formula, space group, method, result
Mn3Pd12Au intermetallic, P4/mmm, r2SCAN, PDOS(EF) of manganese 3d orbitals per eV per atom of Mn 0.19; PDOS(EF) of palladium 4d orbitals per eV per atom of Pd 0.92; PDOS(EF) of gold 5d orbitals per eV per atom of Au 0.18
Y3Ni2Zn4 intermetallic, C2/m, r2SCAN, PDOS(EF) of yttrium 4d orbitals per eV per atom of Y 1.01; PDOS(EF) of nickel 3d orbitals per eV per atom of Ni 0.49; PDOS(EF) of zinc 3d orbitals per eV per atom of Zn 0.011
TiMn2 Laves phase, -, r2SCAN, PDOS(EF) of titanium 3d orbitals per eV per atom of Ti 0.61; PDOS(EF) of manganese 3d orbitals per eV per atom of Mn 0.37
Ti2Pt9Sn intermetallic, P4/mmm, r2SCAN, PDOS(EF) of titanium 3d orbitals per eV per atom of Ti 0.10; PDOS(EF) of platinum 5d orbitals per eV per atom of Pt 0.30; PDOS(EF) of tin 5s orbitals per eV per atom of Sn 0.006; PDOS(EF) of tin 5p orbitals per eV per atom of Sn 0.21
Mg8RhBi2, C2/m, r2SCAN, PDOS(EF) of rhodium 4d orbitals per eV per atom of Rh 0.39; PDOS(EF) of bismuth 6s orbitals per eV per atom of Bi 0.019; PDOS(EF) of bismuth 6p orbitals per eV per atom of Bi 0.12
HfVRu2 intermetallic, Fm-3m, r2SCAN, PDOS(EF) of hafnium 5d orbitals per eV per atom of Hf 0.16; PDOS(EF) of vanadium 3d orbitals per eV per atom of V 0.81; PDOS(EF) of ruthenium 4d orbitals per eV per atom of Ru 0.31
NiPO4, Pnma, r2SCAN+U, PDOS(EF) of nickel 3d orbitals per eV per atom of Ni 0.18; PDOS(EF) of phosphorus 3p orbitals per eV per atom of P 0.006; PDOS(EF) of oxygen 2p orbitals per eV per atom of O 0.16
cerium oxide CeO, Fm-3m, r2SCAN+U, PDOS(EF) of cerium 5d orbitals per eV per atom of Ce 0.55; PDOS(EF) of cerium 4f orbitals per eV per atom of Ce 0.33; PDOS(EF) of oxygen 2p orbitals per eV per atom of O 0.039
Sc4Ni3Zn intermetallic, P4/mmm, r2SCAN, PDOS(EF) of scandium 3d orbitals per eV per atom of Sc 0.65; PDOS(EF) of nickel 3d orbitals per eV per atom of Ni 0.47; PDOS(EF) of zinc 3d orbitals per eV per atom of Zn 0.018
Sc2NiPd intermetallic, P4/mmm, r2SCAN, PDOS(EF) of scandium 3d orbitals per eV per atom of Sc 0.58; PDOS(EF) of nickel 3d orbitals per eV per atom of Ni 0.49; PDOS(EF) of palladium 4d orbitals per eV per atom of Pd 0.17
TiNi3 intermetallic, P63/mmc, r2SCAN, PDOS(EF) of titanium 3d orbitals per eV per atom of Ti 0.16; PDOS(EF) of nickel 3d orbitals per eV per atom of Ni 0.23
lanthanum nickel rhodium silicide LaNiRhSi2, P4/nmm, r2SCAN, PDOS(EF) of lanthanum 5d orbitals per eV per atom of La 0.55; PDOS(EF) of lanthanum 4f orbitals per eV per atom of La 0.051; PDOS(EF) of nickel 3d orbitals per eV per atom of Ni 0.27; PDOS(EF) of rhodium 4d orbitals per eV per atom of Rh 0.25; PDOS(EF) of silicon 3p orbitals per eV per atom of Si 0.25
Ca2PtGa10 intermetallic, I4/mmm, r2SCAN, PDOS(EF) of calcium 3d orbitals per eV per atom of Ca 0.20; PDOS(EF) of platinum 5d orbitals per eV per atom of Pt 0.094; PDOS(EF) of gallium 4s orbitals per eV per atom of Ga 0.052; PDOS(EF) of gallium 4p orbitals per eV per atom of Ga 0.23
Mg3MnCo2, Fd-3m, r2SCAN, PDOS(EF) of manganese 3d orbitals per eV per atom of Mn 0.48; PDOS(EF) of cobalt 3d orbitals per eV per atom of Co 1.01
SmPdCd intermetallic, P-62m, r2SCAN, PDOS(EF) of samarium 5d orbitals per eV per atom of Sm 1.16; PDOS(EF) of palladium 4d orbitals per eV per atom of Pd 0.15; PDOS(EF) of cadmium 4d orbitals per eV per atom of Cd 0.009
GdY3Ag4 intermetallic, P4/mmm, r2SCAN, PDOS(EF) of gadolinium 5d orbitals per eV per atom of Gd 0.67; PDOS(EF) of gadolinium 4f orbitals per eV per atom of Gd 0.043; PDOS(EF) of yttrium 4d orbitals per eV per atom of Y 0.79; PDOS(EF) of silver 4d orbitals per eV per atom of Ag 0.054